Simulation summary

formula  space group  case  theory  remark  result
α-cristobalite SiO2(101) with 2.4 OSiMe3 and 2.4 OH per nm²  -  C atom (in C6H10; bonded to 3 H and C; one of 2 alike) of reacted 3-hexyne (turned into C7H13 (with CH3 from the slab, on Si)), coverage 0.61 per nm²  r2SCAN on r2SCAN+rVV10 geometries  one of several forms of this termination; other products may be lower  net Bader charge of the carbon atom in the ground state 0.00 e; Bader atomic charge q(C) in the core-hole final state, hole charge counted -1.10 e; change in adsorbate Bader electron population from the ground state to the core-hole state (overestimates electron transfer) 0.16; highest minus lowest initial-state C 1s core-level shift (CLS) among like atoms 0.19 eV
Si  Fd-3m  cleavage through a sheet of C on Si sites in the (111) plane, 1.95 C per nm² or 1 per 4 primitive cells of the plane, neutral cell, cut between atomic planes 2.36 Å apart, with C in the crystal before cleaving  DFT-r2SCAN  -  C Bader charge -2.23 e; shortest C-Si interatomic distance 1.982 Å; length increase ΔL perpendicular to the sheet -0.22 Å
non-crystalline HfO2 carrying 6.7 OH per nm² of surface  -  C atom (in C2F3O2; bonded to 3 F and C) of reacted CF3COOH (split into C2F3O2 (on Hf) and H (on O)), coverage = 0.84/nm2  r2SCAN on r2SCAN+rVV10 geometries  one small patch, and a learned potential made the glass; other products may be lower  net Bader charge of the carbon atom in the ground state 1.85 e; Bader atomic charge q(C) in the core-hole final state, hole charge counted 0.92 e; change in adsorbate Bader electron population from the ground state to the core-hole state (overestimates electron transfer) 0.12
pristine TiN (100) facet  -  C atom (in C4F6; bonded to F and 2 C; one of 2 alike) of reacted octafluorocyclobutane (split into C4F6 (on Ti) and 2 × F (on Ti)), coverage = 0.86/nm2  r2SCAN on r2SCAN+rVV10 geometries  other products may be lower  net Bader charge of the carbon atom in the ground state 0.63 e